Computed values

| crystal | system | theory | remark | singlet–triplet electronic energy gap (E$_S$ − E$_T$) [eV] |
|---|---|---|---|---|
| gaseous NiHCl | name: chlorohydridonickel | r²SCAN-D4//ωB97X-D3(BJ) | the singlet is spin-contaminated, so the true gap may differ much | 0.47 |
| gaseous WCl2Br2 | name: dibromodichlorotungsten | ωB97M-V//ωB97X-D3(BJ) | the singlet is spin-contaminated, so the true gap is probably about twice this | 0.31 |
| gaseous Hf(EtCp)⁻ | triplet, anion of: (ethylcyclopentadienyl)hafnium | PBE0-D3(BJ)//ωB97X-D3(BJ) | a ground state's spin is unsure | 0.27 |
| gaseous RuF5⁺ | triplet, cation of: ruthenium pentafluoride | B2GP-PLYP-D3(BJ)//ωB97X-D3(BJ) | the singlet is spin-contaminated, so the true gap is probably about twice this | 0.26 |
| gaseous ZrCpBr | name: bromo(cyclopentadienyl)zirconium | ωB97M-V//ωB97X-D3(BJ) | the singlet is spin-contaminated, so the true gap is probably about twice this | 0.10 |
| gaseous IrFCl⁻ | triplet, anion of: chlorofluoroiridium | B2GP-PLYP-D3(BJ)//ωB97X-D3(BJ) | the singlet is spin-contaminated, so the true gap is probably about twice this | 0.42 |
| gaseous WMe5⁻ | triplet, anion of: pentamethyltungsten | r²SCAN-D4//ωB97X-D3(BJ) | the singlet is spin-contaminated, so the true gap is probably about twice this | 0.38 |
| gaseous NiF⁺ | triplet, cation of: nickel monofluoride | B2GP-PLYP-D3(BJ)//ωB97X-D3(BJ) | the singlet is spin-contaminated, so the true gap is probably about twice this | 0.64 |
| gaseous RhCp(CNMe) | name: (cyclopentadienyl)(methyl isocyanide)rhodium | ωB97M-V//ωB97X-D3(BJ) | the singlet is spin-contaminated, so the true gap may differ much; a ground state's spin is unsure | 0.05 |
| gaseous MoSF3⁻ | triplet, anion of: trifluorosulfidomolybdenum | PBE0-D3(BJ)//ωB97X-D3(BJ) | the singlet is spin-contaminated, so the true gap is probably about twice this | 0.33 |
| gaseous RuH(PF3)⁺ | triplet, cation of: hydrido(trifluorophosphine)ruthenium | ωB97M-V//ωB97X-D3(BJ) | the singlet is spin-contaminated, so the true gap is probably about twice this | 0.29 |
| gaseous Te(OMe)⁺ | triplet, cation of: methoxotellurium | r²SCAN-D4//ωB97X-D3(BJ) | the singlet is spin-contaminated, so the true gap is probably about twice this | 0.27 |